r2SCAN+rVV10 predicts that a gain peak (mostly the symmetric C-H stretch of CH3 bonded to C) in the infrared difference spectrum (after less before, reacting groups only, field normal to the surface, 20 cm-1 line width) of the step O-HfCl3* + tBuOH → O-HfCl2(OtBu)* + HCl (earlier: HfCl4 binds at O-H and loses Cl as HCl) on α-cristobalite SiO2(101) with 4.9 single silanols per nm² (1.6 nm² cell) (remark: such values missed their lab check in r2SCAN+rVV10; the product may have lower forms) has a harmonic wavenumber of 3018 cm-1. r2SCAN ΔSCF on HSE06 geometries gives an N atom (bonded to 2 Si at 1.66 to 1.67 Å with an angle of 128°; 2.5 Å from the defect's centre; 0.3 Å into the amorphous Si3N4 from the interface) at interstitial H (charge -1; 0.8 Å into the Si from the interface) in a stack of Si3N4 on Si(001) (remark: atoms' shifts narrowly missed their lab check; one small model of the interface) a N 1s CLS vs. mean BE inside defect-free a-Si₃N₄ of -2.45 eV. r2SCAN meta-GGA predicts that an In atom (bonded to 6 O; 3.74 Å from the defect) at interstitial H (charge -1; as H on metal; nearest metals In at 1.9 Å, In at 2.2 Å, Ga at 2.9 Å, Zn at 2.9 Å and In at 3.1 Å) in In-Ga-Zn oxide (amorphous, 10:1:1 metal atomic ratio) (remark: such values missed their lab check, which had only other elements; a learned potential made the glass; usually not the lowest form at this charge) has a ¹¹⁵In quadrupole coupling C_Q (eQV_zz/h) of -203 MHz and a quadrupolar asymmetry parameter η_Q of 0.40. HSE06 on r2SCAN+rVV10 geometries gives the 180° domain wall on (010) in polar orthorhombic (Pca21) Hf0.750Ce0.250O2 (with the tetragonal pattern kept and the polar layers in register, one random arrangement of 216 sites) (remark: not checked against measurements; the walls aren't all flat) a domain wall energy density of 94 mJ/m².